Crystal  Case  Functional  Remark  Barrier to permeation (highest point of the easiest path through the glass, relative to the free gas) [eV]  Barrier to diffusion (highest point of the easiest path through the glass, relative to the lowest site) [eV]  Zero-point correction to the barrier to permeation [eV]
densified glassy SiO2  one CO molecule, closest guest–host pair C···O at 2.32 Å, in one cell's bottleneck, bounded by a ring of 9 Si plus 9 O and centred 2.03 Å from the nearest atom of the glass without the guest  r2SCAN+rVV10  not checked against measurements; the glass is a bond-switching model  1.14  1.48  0.06